Calculated properties

Crystal, System, Method, Remark, ε(0/-1) − E_VBM (orthorhombic Hf0.5Zr0.5O2) [eV], ε(-1/-2) − E_VBM (orthorhombic Hf0.5Zr0.5O2) [eV]
an O vacancy near the interface of orthorhombic Hf0.5Zr0.5O2(100) on amorphous SiO2, "5.7 Å into the orthorhombic Hf0.5Zr0.5O2 from interface 2, at a site bonded to 2 Hf + 1 Zr", TASK, one site in one model; a metastable level in HSE06; the same calculation in HSE06 missed its lab check, 4.67, 4.52